r2SCAN+U predicts that TiNb3O6 (space group R-3) has an average volume per atom of 13.1 Å3/atom. r2SCAN, harmonic gives HfO2 (space group No. 14) a lowest zone-centre optical mode frequency calculated with r2SCAN (negative if imaginary) of -113 cm-1, a highest Γ-point phonon frequency without LO-TO splitting (r2SCAN) of 776 cm-1, a minimum r2SCAN phonon frequency at cell-doubling zone-boundary points (negative if imaginary) of -106 cm-1, a largest imaginary phonon frequency (r2SCAN, given as negative, 0 if none) of -113 cm-1 and a highest phonon frequency calculated with r2SCAN of 784 cm-1. When HfO2 (monoclinic, P21/c) is measured, the highest zone-centre phonon is 774 cm⁻¹ (highest Raman-active mode, Raman spectroscopy). DFT-r2SCAN gives LiBaGaP2 (space group I-4m2) an average volume per atom of 21.1 Å3/atom. DFT-PBEsol predicts that C15 Fe2Zr (space group No. 227) has a lowest principal resistivity ρ_min at room temperature (phonon scattering only) of 25.84 uOhm cm, a mean spin polarisation of the phonon-limited current of 38 %, an unsigned mean current spin polarisation with phonon scattering alone of 38 % and a largest phonon-limited transport spin polarisation along any direction of 38 %. DFT-r2SCAN gives ThBiY2O4 (space group No. 123) a G of 45 GPa and a Young's modulus of 116 GPa. DFT-r2SCAN predicts that NbLi7O6 (space group No. 146) has a density of 3.08 g/cm3, an energy relative to competing phases of 39 meV atom⁻¹ and an E_coh per atom of 4.79 eV per atom. r2SCAN+U gives RhCuO2 (space group No. 194) a G of 46 GPa and a Young's modulus of 127 GPa. r2SCAN+rVV10 gives Zn2Mg2Te3I2 (space group No. 119) a density of 4.53 g/cm3, an energy relative to competing phases of 35 meV atom⁻¹ and an E_coh per atom of 2.77 eV per atom. DFT-r2SCAN predicts that TaTi2Hf3N6 (space group No. 160) has a compression modulus of 287 GPa. DFT-r2SCAN predicts that NbAl3Li4O8 (space group No. 194) has a G of 112 GPa and a Young's modulus of 273 GPa. DFT-PBEsol gives BeCu2SiSe4 (space group No. 82) a magnetization M of 0.00 μB/atom. Ziman's formula (on r2SCAN's electron-phonon coupling, with PBEsol's spin-orbit correction) predicts that ZnAuRb (space group No. 164) (spin-orbit: if heavy) has a r2SCAN phonon-limited temperature coefficient of resistivity α at room temperature with any correction for spin-orbit coupling of 0.341 % per K. DFT-r2SCAN predicts that a (11-20)-oriented surface of SbAs3O6 (space group No. 161) has a surface energy γ of 0.16 J/m². DFT-r2SCAN gives ZnNaP (space group No. 129) a density of 3.56 g/cm3, an energy relative to competing phases of 21 meV atom⁻¹ and an E_coh per atom of 2.51 eV per atom. DFT-r2SCAN gives a (211)-oriented surface of OsCrBa2O6 (space group No. 225) a surface energy γ of 1.33 J/m². DFT-r2SCAN predicts that InPtNa2 (space group No. 216) has a compression modulus of 57 GPa.